DFT results

Q: What does PBEsol on HSE06 geometries give for Ta on Hf's site next to Zr on Hf's site in HfO2 in Pca21 (charge -1, spin 1, about C1 symmetry, nucleus: Ta with 7 O at 2.12 to 2.30 Å, part of the defect and with the most spin) (remark: transition-metal guests' couplings missed their lab check; the electron may be partly the host's own; the orbital term is left out, and may be large; the isotropic part lacks core polarization)?
A: The dipolar hyperfine coupling constant of ¹⁸¹Ta (T in A∥ = a_iso + 2T) is 14.0 MHz.

Task: estimate the rev-vdW-DF2 result for a cluster of 5 nickel atoms on a silanized, (101)-oriented α-cristobalite SiO₂ substrate with 2.4 trimethylsilyloxy and 2.4 OH groups per square nanometre (lowest-lying isomer found, unreacted with the support) (remark: the same calculation in r2SCAN+rVV10 missed its lab check; may include a change of the surface itself; an atom lies within the surface; includes the cost of raising sunken adatoms to the surface; rests on an intact structure that is metastable against reacting with the surface).
Answer: average adatom–adatom binding energy per atom of the cluster, isolated-adatom reference (positive = attractive) 0.95 eV and E_(N−1) + E_1 − E_N (adsorbed clusters and isolated adatom) 1.33 eV